According to rev-vdW-DF2, Ca₂PoCl₂ [R-3m] has a computed isolated monolayer bandgap of 2.23 eV.